With r²SCAN, we obtain for Ba3GaN3 in Pnma (temperature: 300) a highest principal lattice thermal conductivity (LTC) at 300 K from an r2SCAN phonon BTE calculation of 1.78 W/m-K, an isotope-pure κ_ph at T = 300 K, averaged over directions (BTE, r2SCAN) of 1.37 W/m-K, a four-phonon (4ph) share of scattering among the phonons responsible for heat transport at 300 K from the Peierls–Boltzmann equation in r2SCAN of 6.5 %, a cutoff MFP giving half of the total lattice thermal conductivity at 300 K by the BTE with the r2SCAN meta-GGA of 16.8 nm, a r2SCAN-BTE κ_l ∥ a at 300 K of 1.34 W/m-K and a phonon thermal conductivity along b at 300 K from r²SCAN Boltzmann transport calculations of 1.78 W/m-K.
With r2SCAN+U, we obtain for Na2MgCrO4 in Pc an atomic volume of 13.4 A^3/atom.
With r2SCAN+rVV10, we obtain for the (11-24) surface of KBeAs in P63/mmc a surface energy of 0.65 J m⁻².
As measured, Ti2Nd2O7 (P21/m) has a density of 5850 kg/m³. Calculations on layered perovskite Ti2Nd2O7 with r²SCAN yield a crystallographic density D_x of 6.04 g/cm3 and a decomposition energy (negative if stable) of -31 meV/atom.
With r2SCAN+rVV10, we obtain for LiMg2Bi2 in P-3m1 a formation energy per atom of -0.30 eV/atom.
With r2SCAN+rVV10, we obtain for ordered MgSn0.75Ge0.25N2 in Pm, monoclinic a crystallographic density D_x of 5.01 g/cm3, a decomposition energy (negative if stable) of 20 meV/atom and an energy of cohesion of 4.35 eV/atom.
Calculations on Cu3GeTaNb2O11 in C2/c with r²SCAN yield a shear modulus G of 65 GPa and an elastic modulus (E) of 176 GPa.
Calculations on a SmTl2Cl5(011) slab in Pnma, orthorhombic with r2SCAN+rVV10 yield a surface energy of 0.28 J m⁻².
With r2SCAN+DMFT at 600 K with J = 1.4 eV and a fixed double counting, paramagnetic, with an assumed rate for phonons, we obtain for AlFe in P4/mmm, tetragonal (j: 1.4, double counting: fixed, bands: r2scan, kelvin: 600) a ρ (paramagnetic, DMFT, T = 600 K) of 109 μΩ-cm.
With r2SCAN+rVV10, we obtain for WAs2Te2 in R3m, rhombohedral a crystallographic density D_x of 7.65 g/cm3, a decomposition energy (negative if stable) of 21 meV/atom and an energy of cohesion of 3.95 eV/atom.
Calculations on the (001) surface of Sc3Pd2Au4 in I4/mmm with r²SCAN yield a surface energy of 1.39 J m⁻².
Calculations on PdPbO2 in Imma, orthorhombic with r²SCAN yield a formation energy per atom of -0.93 eV/atom.
Calculations on CaMgTaN3 in Cc with r2SCANh yield a calculated E_gap of 4.11 eV.
Calculations on Sc4N3 in R-3m, rhombohedral with GGA-PBEsol yield a room-temperature resistivity of 17.8 μΩ-cm.
Calculations on Be2GeB2O7 in Imm2, orthorhombic with r²SCAN yield a net magnetization of 0.00 μB/atom.
With r²SCAN, we obtain for HfScN2 in Pmmn, orthorhombic a formation energy per atom of -2.12 eV/atom.
Calculations on SnNH3ICl in P1, triclinic with HSE yield a calculated E_gap of 3.46 eV.
Calculations on WTaHfB2 in P4_2/mnm, tetragonal with r²SCAN yield a crystallographic density D_x of 14.81 g/cm3, a decomposition energy (negative if stable) of 29 meV/atom, an energy of cohesion of 7.63 eV/atom and a density of states at the Fermi level of 0.22 per eV per atom.
With HSE, we obtain for BeSeO4 in I-4, tetragonal (temperature: 300) a lattice thermal conductivity along the most conductive direction at 300 K from the Boltzmann transport equation with HSE06 of 16.24 W/m-K, a Tr(κ_L)/3 of the isotope-pure crystal at 300 K from the phonon Boltzmann equation with HSE06 of 14.75 W/m-K, a HSE06-BTE ratio of four-phonon to total scattering for heat-conducting modes at T = 300 K of 28.1 %, a Λ_50 at 300 K (phonon BTE, HSE06) of 28.8 nm, a κ_ph(300 K) along a from HSE06 Boltzmann transport calculations of 16.24 W/m-K and a lattice thermal conductivity along the b axis at 300 K from the Boltzmann transport equation with HSE06 of 16.24 W/m-K.
Calculations on IrSnGaPtS2 in P2_1, monoclinic with HSE yield a net magnetization of 0.00 μB/atom.
With r²SCAN, we obtain for Ru3MoY2 in R-3m, rhombohedral a formation energy per atom of -0.29 eV/atom.
Calculations on RhAsTe in P213 (carriers: holes, per-atom: 0.05) with r²SCAN yield a superconducting critical temperature T_c at a hole concentration of 0.05 per atom in r2SCAN of 4.6 K, a superconducting T_c from an anisotropic r2SCAN calculation at a hole concentration of 0.05 per atom of 5.0 K, an electron-phonon coupling strength calculated with r2SCAN at a hole concentration of 0.05 per atom of 0.61 and a r2SCAN ω_ln for hole doping of 0.05 per atom of 17.8 meV.
Calculations on Al2BeSiO6 in Pnma, orthorhombic with r²SCAN yield a shear modulus G of 171 GPa and an elastic modulus (E) of 418 GPa.
Calculations on GaScO3 in P6_3cm, hexagonal (temperature: 300) with Boltzmann equation in the hybrid HSE06 yield an average lattice thermal conductivity at 300 K from the Boltzmann transport equation (HSE06) of 11.89 W/m-K, a κ_L along the lowest-κ direction at 300 K (HSE06, BTE) of 11.77 W/m-K, a max-to-min anisotropy ratio of the phonon thermal conductivity at 300 K from HSE06 BTE calculations of 1.03, an avg. phonon linewidth/frequency (300 K, BTE, HSE06) of 1.91 % and an off-diagonal fraction κ_OD/κ_L at 300 K from phonon Boltzmann transport at the HSE06 level of 7.13 %.
As measured, Al6Ca4O13 (I-43m) has a density of 2.5 g/cm³ (sodalite type, single crystal, directly measured density). With r²SCAN, we obtain for sodalite-type Al6Ca4O13 a crystallographic density D_x of 2.59 g/cm3, a decomposition energy (negative if stable) of 38 meV/atom and an energy of cohesion of 6.19 eV/atom.
With r2SCAN with spin-orbit coupling, we obtain for CaB6 in Pm-3m, cubic a signed inversion gap at the r2SCAN level (positive if normal, negative if inverted) of -0.07 eV.
With r²SCAN, we obtain for a Ni2BaP8(210) slab in Fm-3m, cubic (spin polarization neglected) (remark: perhaps lowered by a distortion) a surface energy of 0.25 J m⁻².
Calculations on Al3B in R-3m, rhombohedral with r²SCAN yield a shear modulus G of 65 GPa and an elastic modulus (E) of 163 GPa.
With HSEsol, of the electrons alone, at long wavelengths, we obtain for AcAs in Fm-3m, cubic a birefringence of 0.000 and a refraction index of 3.745.
With r²SCAN, we obtain for InMg2SbN4 in I-42m, tetragonal a formation energy per atom of -0.42 eV/atom.
With r²SCAN, we obtain for Pd3Ag2O9 in Cmmm, orthorhombic an atomic volume of 12.2 A^3/atom.
Calculations on Ni2Fe in Pnma, orthorhombic with GGA-PBEsol yield a phonon-limited electrical resistivity at 300 K in the lowest-resistivity direction of 2.29 μΩ-cm, a mean current spin polarization ⟨P⟩ (e-ph scattering only) of 97 %, an unsigned mean current spin polarisation with phonon scattering alone of 97 % and a maximum spin polarization of the phonon-limited current over all directions of 98 %.